First-principles data

r²SCAN predicts that Mn2FeAl3 (P4/mmm, #123) (remark: doubtful) has a lowest Γ-point phonon frequency excluding acoustic modes (imaginary reported as negative) of 147.2 cm-1.
r²SCAN gives GeSi5 (Imm2, #44) a lowest Γ-point phonon frequency excluding acoustic modes (imaginary reported as negative) of 125.3 cm-1, an orientation-averaged phonon thermal conductivity at 300 K of 64.50 W/(m K) and an orientation-averaged phonon thermal conductivity at 300 K for isotopically pure material of 71.51 W/(m K).
HSEsol predicts that Al4NAs3 (Amm2, #38) ((010) plane strained biaxially by +3%) has a lowest Γ-point phonon frequency excluding acoustic modes (imaginary reported as negative) of -146.3 cm-1.
r2SCAN+D3(BJ) predicts that ordered ZrSe1.5Te0.5 (P3m1, #156) (same cell size and shape as Pt2Se3Te) has a lowest Γ-point phonon frequency excluding acoustic modes (imaginary reported as negative) of 69.05 cm-1.
r2SCAN+D3(BJ) gives NbMo3S2Se6 (P3m1, #156) a lowest Γ-point phonon frequency excluding acoustic modes (imaginary reported as negative) of 17.02 cm-1.
r2SCAN+rVV10 predicts that Pt2Se2ClF3 (P1, #1) has a lowest Γ-point phonon frequency excluding acoustic modes (imaginary reported as negative) of 68.71 cm-1.
r²SCAN gives Ba3As2P4N8O6 (P-1) a lowest Γ-point phonon frequency excluding acoustic modes (imaginary reported as negative) of 59.56 cm-1, an average high-frequency dielectric constant of 3.705 and a long-wavelength refractive index n∞ averaged over polarisation directions of 1.925.
r²SCAN gives CrAs2 (C2/m, #12) a lowest Γ-point phonon frequency excluding acoustic modes (imaginary reported as negative) of 139.2 cm-1.